Crystal	Symmetry	Case	Theory	Result	experiment
lithium bisulfide (LiHS)	Pcca	-	r2SCAN	lattice parameter a 12.17 angstrom; length of lattice vector b 3.918 angstrom; c 7.835 angstrom; ρ_calc 1.423 g cm⁻³; mean nearest-neighbour (NN) spacing 1.718 angstrom; shortest Li nearest-neighbor distance 2.470 angstrom	LiHS (P42/mmc): density = 1.38 g/cm³
Bi2LaO4Cl	P4/mmm	keeping the YBi2O4Cl lattice	MACE-MPA-0 (machine-learned potential)	G_H 24.72 GPa; isotropic Young's modulus in the Voigt–Reuss–Hill (VRH) scheme 67.81 GPa; stiffness matrix element C11 174.6 GPa; stiffness matrix element C12 108.0 GPa; stiffness matrix element C13 49.81 GPa; stiffness matrix element C33 95.45 GPa	-